With HISS+SOC, we obtain for Ba4PbO5 (space group #79) (+3% biaxial strain in the (001) plane, other dimensions held) a calculated band gap Eg of 3.97 eV.